Computed values

When a free-standing slab model of the (010) surface of polar orthorhombic Pmn2_1 HfO2 containing 4 cation layers (indexed with a = 3.4 Å, b = 5.1 Å, c = 3.8 Å, no adsorbates) is calculated with r²SCAN+rVV10 (remark: not checked against measurements), the surface energy (mean of both faces) is 1.30 J/m2, the energy relative to the bulk monoclinic (P21/c) phase is 632.7 meV per cation, the energy of the crystal that it was cut from relative to the bulk monoclinic (P21/c) phase is 109.9 meV per cation and the magnitude of the difference between its faces' vacuum levels is 0.00 eV.

When BaTiO3 perovskite (film orientation (001), biaxial strain +2%, space group Amm2 (No. 38), pseudocubic frame with a ≤ b) is calculated with DFT (LDA) (remark: the same calculation in PBEsol on the r2SCAN+rVV10 structure missed its lab check), the optical permittivity along a is 5.75, the optical permittivity along b is 5.75 and the optical permittivity along c is 6.31.